First-principles data

KPF6 (R-3); an optimally tuned hybrid (PBE-based); theoretical excess of the least direct gap over the band gap, by the optimally tuned hybrid 0.00 eV; tuned share of exact exchange at short range 49.0 %; spread of the Wannier function that it's tuned on 2.15 Å²